DD-PBE0 on HSE06 geometries gives substitutional W on the Hf site (W_Hf) in hafnium(IV) oxide (Pca2_1) (charge 0, spin 1, about C1 symmetry, nucleus: W with 7 O at 2.04 to 2.25 Å, part of the defect and with the most spin) (remark: transition-metal guests' couplings missed their lab check; much of the isotropic part may be the PAW potential's error; the PAW potential made test molecules' isotropic parts too large; the electron may be partly the host's own; the orbital term is left out, and may be large; the isotropic part lacks core polarization) a tungsten-183 isotropic HFCC of -200 MHz.